Simulation summary

1. C54 TiGe₂(001) slab (space group #70), 11.0 Å thick film: DFT (PBE) density of states N(E) averaged over approximately E_F ± 0.2 eV 0.755 states/eV per atom
2. HfTa₂C₃(001) slab (space group #71), 9.6 Å thick film: r2SCAN+rVV10 density of states N(E) averaged over approximately E_F ± 0.2 eV 0.342 states/eV per atom